| Compound | Symmetry | Case | Theory | Remark | Result |
|---|---|---|---|---|---|
| InAl2NP2 | I-4m2, no. 119 | neutral Vac_N, relative to the pure elements, supercell of 30 atoms | HSE06 hybrid DFT | doubtful: it includes the strain energy of another functional's geometry | E_form 3.13 eV |
| ZnPo | F-43m | neutral Zn vacancy, 32-atom cell | HSE06 hybrid DFT | - | calculated largest spacing between adjacent energy levels near the Fermi level 0.665 eV; calculated HOMO-LUMO gap 0.000 eV |
| monazite-type CaSeO4 | P2_1/c, no. 14 | neutral Li_i, cell size N_atoms = 24 | r2SCAN meta-GGA | - | total spin magnetic moment of the cell 1 μB; maximum local spin moment 0.310 μB |
| Ta3CrAl2C2 (tantalum chromium aluminum carbide) | P3m1, no. 156 | neutral Al_Ta (site 3 of 3), cell size N_atoms = 32 | r2SCAN meta-GGA | - | average outward relaxation of the first-neighbor shell around the defect -0.023 angstrom; displacement d_max of the most displaced host atom 0.037 angstrom |
| Cs2YbCl4 (cesium ytterbium chloride) | I4/mmm, no. 139 | neutral Vac_Cs, cell size N_atoms = 35 | DFT (PBEsol) | - | total spin magnetic moment of the cell 1 μB; maximum local spin moment 0.203 μB |
| intermetallic V2WCr3 | Cmmm, no. 65 | (100) surface plane, 8.3 Å thick layer | HSE06 hybrid DFT | doubtful: it includes the strain energy of another functional's geometry | specific surface energy 3.48 J m⁻² |
| intermetallic WCo2Ni | I4/mmm, no. 139 | - | TM | doubtful: it includes the strain energy of another functional's geometry | E_f -0.02 eV atom⁻¹ |
| Ba2TaAs3 (barium tantalum arsenide) | Cmcm, no. 63 | neutral Cu_i, cell size N_atoms = 24 | DFT (PBEsol) | - | mean density of states in a window of roughly ±0.4 eV centred on EF 0.262 states/eV per atom |
| intermetallic Ta4Mo3 | R-3m, no. 166 | (0001) surface plane, 19.6 Å thick layer | HSE03 | - | work function φ 3.71 eV |
| monoclinic Pt3Si | - | - | r2SCAN meta-GGA | - | mean density of states in a window of roughly ±0.4 eV centred on EF 0.309 states/eV per atom |
| Cu2Al2Se3Te | C2, no. 5 | - | GW (G₀W₀@PBEsol) | - | calculated largest spacing between adjacent energy levels near the Fermi level 1.639 eV; calculated HOMO-LUMO gap 1.639 eV |
| Ni8InSn2 | Immm | - | r2SCAN meta-GGA | - | E_f -0.05 eV atom⁻¹ |
| MgZrN2 (magnesium zirconium nitride) | I4_1/amd, no. 141 | (110) surface plane, 7.9 Å thick layer | r2SCAN+rVV10 | - | ionization energy 3.83 eV |
| ZrTi2Co2Si3 (zirconium titanium cobalt silicide) | Cmcm, no. 63 | - | DFT (PBEsol) | - | volume 13.9 Å³ per atom |
| 1T-TiS2 | - | Si_S, 1 in every 18 substituted | r2SCAN+rVV10 | - | a-axis length 3.395 angstrom; cell parameter along the c axis 5.648 angstrom; average bond length at the dopant site (3 nearest neighbors) 2.349 angstrom; volume change per atom -2.480 % |
| TaCl3Br | C2/m | - | HSE06+D3 | - | calculated band gap 2.17 eV |